Simulation summary

We ran HSE06 on Ga5NP3As [Imm2, no. 44] and found that its calculated band gap is 1.29 eV. When TaNbCN [Pmn21, no. 31] is calculated with HSE06, the calculated band gap is 0.00 eV. When diphosphorus trisulfide (P2S3) [P-1, no. 2] (fixed As2S3 cell) is calculated with HSE06+D3(BJ), the calculated band gap is 2.73 eV. When Be3Zn2SeTe4 [R3m] (-1.5% uniaxial strain along [11-20]) is calculated with HSE06, the calculated band gap is 2.12 eV.